Computed values

TASK predicts that V_O with added N near the a-HfO2/a-InGaZn4O7 interface (a-InGaZn4O7 side of interface 1, d = 2.7 Å) (remark: one site in one model; the glass itself may hold the carrier; the passivant doesn't stay bonded at the defect; the defect moves or rebonds away from this site; includes a wider rearrangement of the stack; an unsure charge correction; its depth differs with its charge; the same calculation in HSE06 missed its lab check) has a transition level above valence band of amorphous InGaZn4O7 (+5/+4) of 1.41 eV.